DFT results

Cu$_{4}$NH in P-43m, -1.2% equibiaxial strain in (001); DFT-PBEsol; elastic strain energy: 0.432 meV/atom; half-trace of the in-plane stress tensor (compression negative): -0.514 GPa
NbSe2Br2 in C2/m; PBE+D3(BJ); lowest ω$_{opt}$(Γ) (< 0 if imaginary): 58.42 cm^-1
CoSi2 in Cmce; DFT-PBE; ΔE$_{f}$: -0.41 eV/atom [measured: CoSi2 (Fm-3m): formation enthalpy -24.6 kcal/mol (298 K)]
In$_{2}$GaN$_{3}$ in Cm; SevenNet-l3i5+D3(BJ) (machine-learned potential); volume: 14.3 A^3/atom